Calculated properties

With a learned potential, we obtain for Al1 Co3 Mn4 (No. 229) a relative energy of the lowest competing CSP structure (this crystal = 0, both MLIP-relaxed) of -29 meV atom⁻¹.